Calculated properties

crystal & space group & case & method & result \\
\hline
PbRuO3 & P21/m & - & r2SCAN+D3(BJ) & enthalpy of formation -1.12 eV/atom \\
Sc₃NiGa₃Ge₂ & P31m & Si-for-Ge substitution (Si_Ge), on 1 of 6 sublattice sites & GGA-PBEsol & substitution energy 0.01 eV \\